Simulation summary

When the (001) surface of NiNbO4 [C2/m] (12.2 Å film) is calculated with HSE03, the magnetic moment is 0.2 μ_B/atom.
When rhombohedral ordered Mg₁.₅Zn₁.₅La [#160] is calculated with PBEsol, the V/N is 22 Å³ per atom.